Calculated properties

At the r2SCAN level, SrCu in P63/mmc shows a mean atomic volume of 31 Å³/atom.